DFT results

ωB97M-V//r2SCAN+rVV10 predicts that SiH3(NMe2) adsorbed on bare Si(100), with buckled dimers (p(2×2)) (molecular adsorbate, areal density 0.85 nm⁻²) (remark: the same calculation in r2SCAN+rVV10 missed its lab check; at best metastable, as a reacted form is lower in r2SCAN+rVV10) has an adsorption energy, negative when adsorption is favourable of -1.93 eV.
r2SCAN+rVV10 gives 2,3-dimethyl-1,3-butadiene adsorbed on α-cristobalite SiO2(101) with 4.9 single silanols per nm² (molecular adsorbate, areal density 0.61 nm⁻²) (remark: this method missed its lab check) an adsorption energy, negative when adsorption is favourable of -0.61 eV.
ωB97M-V//r2SCAN+rVV10 predicts that CF2 adsorbate on a bare α-Al2O3(0001) slab (molecular adsorbate, areal density 0.73 nm⁻²) (remark: not checked against measurements; at best metastable, as a reacted form is lower in r2SCAN+rVV10) has an adsorption energy, negative when adsorption is favourable of -1.07 eV.
r2SCAN+rVV10 gives B2H6 adsorbate on hydroxylated monoclinic HfO2(-111) with surface densities of 2.3 nm⁻² terminal OH, 2.3 nm⁻² bridging OH and 2.3 nm⁻² H2O (molecular adsorbate, areal density 0.76 nm⁻²) (remark: not checked against measurements) an adsorption energy, negative when adsorption is favourable of -0.48 eV.